Simulation summary

gas-phase dissociative ionization e⁻ + C5F12 → n-C4F9⁺ + CF3 + 2 e⁻, parent molecule: perfluoropentane by ωB97M-V//ωB97X-D3(BJ) -> thermodynamic threshold (T = 0 K) 12.79 eV
wurtzite CoO(0001) with 5.7 bridging OH per nm² (a model of cobalt's native oxide), inhibitor layer of acetic acid (bound by AcOH + OH* → C2H3O2* + H2O), 1.40 nm² cell by r²SCAN+rVV10 (remark: this method missed its lab check on layers' densities and losses) -> differential reaction energy per molecule between coverages of 0 and 0.7 nm⁻² -0.93 eV, differential reaction energy per molecule between coverages of 0.7 and 1.4 nm⁻² -0.95 eV, differential reaction energy per molecule between coverages of 1.4 and 2.1 nm⁻² -0.93 eV, differential reaction energy per molecule between coverages of 2.1 and 2.8 nm⁻² -1.00 eV, differential reaction energy per molecule between coverages of 2.8 and 3.6 nm⁻² -0.97 eV, differential reaction energy per molecule between coverages of 3.6 and 4.3 nm⁻² -1.00 eV
the gas-phase ion-pair formation e⁻ + V(O)H2 → VH2⁺ (rearranged) + O⁻ + e⁻ by PBE0-D3(BJ)//ωB97X-D3(BJ) (remark: not checked against measurements) -> thermodynamic threshold (T = 0 K) 11.41 eV
a-Ga-Zn-O (cation ratio Ga:Zn = 1:5), O atom (bonded to 1 Ga and 2 Zn; 2.80 Å from the defect) at an O vacancy holding one H (charge +1; as H on metal; the missing O was bonded to 4 Zn; nearest metals Zn at 1.7 Å, Zn at 2.1 Å, Zn at 2.7 Å, Zn at 2.7 Å and Ga at 3.2 Å) by HSE06 on r²SCAN geometries (remark: such values missed their lab check; a learned potential made the glass) -> C_Q(¹⁷O) -3.39 MHz
CH3CCHCCH2* → CH2CCHCCH2* + H* on the Sc/Si-terminated ScSi(010) surface (lattice constants c < a < b) by RPBE//rev-vdW-DF2 (remark: not checked against measurements) -> surface reaction energy ΔE, each adsorbate in its own cell 0.15 eV
low-density amorphous InGaZnO4 (5.24 g/cm³), In atom (with a share of the trapped electrons; neighbours O at 2.13, 2.15 and 2.17 Å; nearest metal Zn at 2.71 Å; 2.02 Å from the defect) at an O vacancy holding one H (charge -1; as H on metal; the missing O was bonded to 2 In, 1 Ga and 1 Zn; nearest metals Zn at 1.8 Å, Ga at 1.9 Å, In at 2.0 Å, In at 2.6 Å and In at 3.8 Å) by HSE06 ΔSCF on r²SCAN geometries (remark: not checked against measurements; a learned potential made the glass; it may ionize in a larger cell; metals trap two of the electrons, and in HSE06 such forms are almost never as stable as charge +1; without the cell's charged background, about 0.2 eV higher per unit of positive charge) -> In 3d chemical shift in binding energy, referenced to the average of all In sites in the defect-free film -0.82 eV
amorphous Al2O3 with 7.2 OH per nm², Hf(NO3)4 adsorbed, 1.11 nm² cell, gas at 10 Pa by transition-state theory on rev-vdW-DF2//r²SCAN+rVV10 (remark: not checked against measurements; includes a surface proton's move; one patch of a glass that a learned potential made; the slab has a lower form) -> base-10 logarithm of the equilibrium fractional coverage of the intact adsorbate at 250 °C, without reactions 0.0
O/β-Si3N4(10-10) (4.5 NH2 nm⁻², 4.5 NH nm⁻²), coverage of 0.76 × 10¹⁴ cm⁻² by rev-vdW-DF2//r²SCAN+rVV10 (remark: not checked against measurements; at best metastable, as a reacted form is lower in r2SCAN+rVV10; a bond of the surface opens) -> ΔE_ads (negative means binding) -3.17 eV, Ead referenced to 0.5 O2 -0.09 eV
Mo(110)/BCC Ta(110) coincidence interface doped with W, energetically preferred site, coverage of one solute per 0.63 nm², surface cells matched 9:8, misorientation 19.5°, Ta in-plane strains 1.1% and 1.1% by r2SCAN (remark: an idealized interface, with no sites tried inside the Ta; an atom of the conductor has entered the other material) -> minimum W-Mo distance from the solute 2.71 Å, Bader charge on the W solute atom -0.17 e, Voronoi volume of the W solute 15.6 Å3
diamond cubic Si [Fd-3m], In on Si's site, net spin 1 μB at charge 0 and 0 μB at charge -1 by HSE06 (remark: depends on the cell's size) -> charge-state transition level (0/-1) referenced to the VBM 0.12 eV, charge-state transition level (0/-1) under the CBM 1.02 eV [experiment: Si (Fd-3m): defect level above the valence band 0.16 eV (for In, 300 K, acceptor), defect level above the valence band 0.16 eV (for In, deep acceptor)]
a free-standing (011) film of 8 cation layers cut from non-polar orthorhombic (Pbcn) Hf0.5Zr0.5O2, indexed on a 4.9 × 5.7 × 5.2 Å cell, Hf and Zr in alternate planes, bare by r²SCAN+rVV10 (remark: not checked against measurements) -> interplanar spacing of cation planes 1 and 2, indexed from the surface with the higher vacuum energy level 1.547 Å, interplanar spacing of cation planes 2 and 3, indexed from the surface with the higher vacuum energy level 1.981 Å, interplanar spacing of cation planes 3 and 4, indexed from the surface with the higher vacuum energy level 1.986 Å, interplanar spacing of cation planes 4 and 5, indexed from the surface with the higher vacuum energy level 1.836 Å, interplanar spacing of cation planes 5 and 6, indexed from the surface with the higher vacuum energy level 1.995 Å, interplanar spacing of cation planes 6 and 7, indexed from the surface with the higher vacuum energy level 1.954 Å
F on O's site in amorphous In-Zn oxide (In:Zn = 2:1), at an O site originally bonded to Zn at 2.09 Å, In at 2.15 Å, In at 2.17 Å, In at 2.21 Å by HSE06 (remark: a learned potential made the glass; not checked against measurements; one site in one model) -> incorporation energy of ½F2 into the O vacancy (initial charge +2, final charge +1, Fermi energy at the CBM, negative if exothermic) -4.46 eV
gaseous CH2FI⁻, doublet, in loosely held pieces, anion of: fluoroiodomethane by ωB97X-D3(BJ) -> shortest C–H distance 1.082 Å, R_C–F 1.359 Å, R_C–I 3.726 Å
methylated amorphous SiO2 with 2.8 Si-CH3/nm² and 1.4 OH/nm² (model of SiOCH), reaction O-H* + Si(nBu)(OH)3 → O-Si(nBu)(OH)2* + H2O (Si(nBu)(OH)3 = butyltrihydroxysilane), A = 1.45 nm², P = 10 Pa by transition-state theory on optB88-vdW//r²SCAN+rVV10 (remark: r2SCAN+rVV10 missed its lab check on sticking probabilities; one patch of a glass that a learned potential made; the slab may have a lower form; with estimated vibrations) -> kB T² d ln k/dT for the reaction from the adsorbed state at 250 °C 1.40 eV, log10 of the rate constant from the adsorbed state in s⁻¹ at 250 °C -1.0, log10 of the reverse rate constant in s⁻¹ at 250 °C 3.1, log10 of the reactive uptake coefficient at 250 °C -8.7
the reaction Al(N(CH3)2)Cl* → Al(N(CH3)2)* + Cl* on Al-terminated θ-CuAl2(001) by optB88-vdW//rev-vdW-DF2 (remark: the same calculation in rev-vdW-DF2 missed its lab check; the surface itself rearranges) -> transition-state energy relative to the adsorbed reactant 0.81 eV
Mo(110) (clean surface), reaction Mo(NMe2)4 → Mo(NMe2)3* + NMe2* (Mo(NMe2)4 = tetrakis(dimethylamido)molybdenum) at a full inhibitor layer of (dimethylamino)trimethylsilane (bound by SiMe3(NMe2) → SiC5H14N* + ½ H2; 2.0 per nm²), 1.54 nm² supercell by rev-vdW-DF2//r²SCAN+rVV10 (remark: not checked against measurements; a structure isn't fully relaxed; the inhibitors move aside, over an unknown barrier; the top may be a constrained point on the way into the layer) -> apparent barrier (transition state vs. separated reactants) 2.88 eV, shift of the transition-state energy by the inhibitor, inhibited less uninhibited surface, each at its best site 6.72 eV